DFT results

At the r²SCAN+D3(BJ) level, ordered SnS<sub>0.75</sub>SeTe<sub>0.25</sub> [P3m1] shows a density of states within about 0.4 eV of the Fermi energy of 0.112 states/eV per atom. According to LDA, NbWV<sub>2</sub>S<sub>8</sub> [P-6m2] (in the ferromagnetic phase) has a density of states within about 0.4 eV of the Fermi energy of 0.557 states/eV per atom and a maximum atom-resolved spin moment of 0.003 μB. As measured, Fe (fcc, Fm-3m) has an ordered moment of 0.7 μB (for Fe, metastable fcc phase). According to PBE, iron (Fe) [I4/mmm] has a density of states within about 0.4 eV of the Fermi energy of 1.266 states/eV per atom and a maximum atom-resolved spin moment of 1.581 μB. At the PBE+D3(BJ) level, Mo3ReS4Se4 [#156] ((0001) biaxial strain, ε = +1%) (remark: doubtful) shows a density of states within about 0.4 eV of the Fermi energy of 0.283 states/eV per atom. According to SCAN, ordered SnS<sub>0.25</sub>Te<sub>1.75</sub> [P3m1] (lattice parameters set to Mo<sub>4</sub>STe<sub>7</sub> values) has a density of states within about 0.4 eV of the Fermi energy of 0.604 states/eV per atom. At the PBEsol level, W<sub>2</sub>TeO<sub>9</sub> [P4/mmm] shows a density of states within about 0.4 eV of the Fermi energy of 0.211 states/eV per atom. At the rev-vdW-DF2 level, GeSi<sub>8</sub>C<sub>3</sub> [Cm] shows a density of states within about 0.4 eV of the Fermi energy of 0.103 states/eV per atom. At the vdW-DF-cx level, TaTiO<sub>4</sub> [P2<sub>1</sub>/c] shows a density of states within about 0.4 eV of the Fermi energy of 0.505 states/eV per atom, a spin polarisation in the vicinity of the Fermi level of 72.55 % and a maximum atom-resolved spin moment of 0.723 μB. According to r2SCAN, CrTi<sub>5</sub>ZrN<sub>7</sub> [I4mm] (shear strain of +2.4% between the [001] and [100] directions) has a density of states within about 0.4 eV of the Fermi energy of 0.395 states/eV per atom, a spin polarisation in the vicinity of the Fermi level of 1.25 % and a maximum atom-resolved spin moment of 2.255 μB. According to TPSS, Ba3ZrNb2O9 [Cmmm] has a density of states within about 0.4 eV of the Fermi energy of 0.203 states/eV per atom. According to LAK, Nb<sub>3</sub>Si [I-4] (-2.25% equibiaxial strain in (001)) has a density of states within about 0.4 eV of the Fermi energy of 0.622 states/eV per atom. At the AM05 level, WGeSi [Amm2] (+2% uniaxial strain parallel to [010]) (remark: doubtful) shows a density of states within about 0.4 eV of the Fermi energy of 0.176 states/eV per atom.